First-principles data

[HSE06] 2H-copper(I) aluminate in P63/mmc, hexagonal: calculated largest eigenvalue gap in the neighborhood of the Fermi level = 3.521 eV, calculated electronic gap between occupied and empty levels = 3.521 eV
[HSE06] In4S2SeTe in P3m1, trigonal, neutral Te vacancy, 32-site supercell: calculated largest eigenvalue gap in the neighborhood of the Fermi level = 0.920 eV, calculated electronic gap between occupied and empty levels = 0.920 eV